Calculations on La6MoO12 (space group R-3) with phonons at Γ and the response to a field (r²SCAN) yield an AMSET input static dielectric constant ε0 of 31.5 and a polar phonon effective energy ħω_eff of 64 meV.
With phonons at Γ and the response to a field (r²SCAN+rVV10), we obtain for Cd5TeSe4 (space group P3m1) an AMSET input static dielectric constant ε0 of 9.9 and a polar phonon effective energy ħω_eff of 24 meV.
With phonons at Γ and the response to a field (r²SCAN+rVV10), we obtain for Mg3ZnSe4 (space group P-43m) an AMSET input static dielectric constant ε0 of 7.3 and a polar phonon effective energy ħω_eff of 38 meV.
Calculations on AgHgSI (space group P212121) with phonons at Γ and the response to a field (r²SCAN) yield an AMSET input static dielectric constant ε0 of 11.1 and a polar phonon effective energy ħω_eff of 9 meV.
Calculations on O3-NaScO2 (temperature: 300, bands: hse06, carriers: electrons, doping: 19) with phonons at Γ and the response to a field (r²SCAN) yield an AMSET input static dielectric constant ε0 of 14.5 and a polar phonon effective energy ħω_eff of 75 meV.
With phonons at Γ and the response to a field (r²SCAN+rVV10), we obtain for Al2Te2Se (space group Cc) an AMSET input static dielectric constant ε0 of 9.0 and a polar phonon effective energy ħω_eff of 30 meV.
Calculations on AgZn2GaO4 (space group I-42m) with phonons at Γ and the response to a field (r²SCAN) yield an AMSET input static dielectric constant ε0 of 10.0 and a polar phonon effective energy ħω_eff of 57 meV.
Calculations on TlPt2Se3 (space group P-3m1) (temperature: 900, bands: hse06, carriers: holes, doping: 19) with phonons at Γ and the response to a field (r²SCAN+rVV10) yield an AMSET input static dielectric constant ε0 of 23.1 and a polar phonon effective energy ħω_eff of 12 meV.
With phonons at Γ and the response to a field (r²SCAN+rVV10), we obtain for ZnS (space group P6222) an AMSET input static dielectric constant ε0 of 13.8 and a polar phonon effective energy ħω_eff of 32 meV.
Calculations on Ag2GaAlTe4 (space group I-4) with phonons at Γ and the response to a field (r²SCAN+rVV10) yield an AMSET input static dielectric constant ε0 of 10.6 and a polar phonon effective energy ħω_eff of 25 meV.
With phonons at Γ and the response to a field (r²SCAN+rVV10), we obtain for AgMg2AlTe4 (space group I-42m) an AMSET input static dielectric constant ε0 of 8.1 and a polar phonon effective energy ħω_eff of 32 meV.
With phonons at Γ and the response to a field (r²SCAN+rVV10), we obtain for Sb2TeSe2 (space group C2/m) an AMSET input static dielectric constant ε0 of 67.2 and a polar phonon effective energy ħω_eff of 17 meV.
With phonons at Γ and the response to a field (r²SCAN+rVV10), we obtain for GaAl4Sb5 (space group Imm2) an AMSET input static dielectric constant ε0 of 12.2 and a polar phonon effective energy ħω_eff of 36 meV.
With phonons at Γ and the response to a field (r²SCAN), we obtain for AgCuCdSiSe4 (space group I-4) (temperature: 600, bands: hse06, carriers: electrons, doping: 19) an AMSET input static dielectric constant ε0 of 10.6 and a polar phonon effective energy ħω_eff of 23 meV.
With phonons at Γ and the response to a field (r²SCAN+rVV10), we obtain for In7AlAs8 (space group F-43m) an AMSET input static dielectric constant ε0 of 14.7 and a polar phonon effective energy ħω_eff of 29 meV.
Calculations on tetraindium tritelluride (In4Te3) (space group Pnnm) with phonons at Γ and the response to a field (r²SCAN+rVV10) yield an AMSET input static dielectric constant ε0 of 31.1 and a polar phonon effective energy ħω_eff of 13 meV.
Calculations on K2SrMgSb2 (space group Pmc21) with phonons at Γ and the response to a field (r²SCAN+rVV10) yield an AMSET input static dielectric constant ε0 of 12.8 and a polar phonon effective energy ħω_eff of 19 meV.
Calculations on BaSrZnP2 (space group Cmc21) with phonons at Γ and the response to a field (r²SCAN+rVV10) yield an AMSET input static dielectric constant ε0 of 17.3 and a polar phonon effective energy ħω_eff of 30 meV.
With phonons at Γ and the response to a field (r²SCAN+rVV10), we obtain for Hg2Cd2ZnTe5 (space group I-4m2) an AMSET input static dielectric constant ε0 of 14.7 and a polar phonon effective energy ħω_eff of 15 meV.
Calculations on Sr2Ti3O8 (space group C2/m) with phonons at Γ and the response to a field (r²SCAN+U) yield an AMSET input static dielectric constant ε0 of 45.5 and a polar phonon effective energy ħω_eff of 69 meV.
Calculations on monoclinic Cu2SiS3 with phonons at Γ and the response to a field (r²SCAN+rVV10) yield an AMSET input static dielectric constant ε0 of 9.7 and a polar phonon effective energy ħω_eff of 49 meV.
Calculations on olivine-type Mg2GeSe4 with phonons at Γ and the response to a field (r²SCAN+rVV10) yield an AMSET input static dielectric constant ε0 of 10.4 and a polar phonon effective energy ħω_eff of 35 meV.
With phonons at Γ and the response to a field (r²SCAN+rVV10), we obtain for LiI (space group P63mc) an AMSET input static dielectric constant ε0 of 4.8 and a polar phonon effective energy ħω_eff of 42 meV.
Calculations on Cd2ZnS3 (space group Cmc21) (temperature: 600, bands: hse06, carriers: electrons, doping: 19) with phonons at Γ and the response to a field (r²SCAN+rVV10) yield an AMSET input static dielectric constant ε0 of 8.7 and a polar phonon effective energy ħω_eff of 38 meV.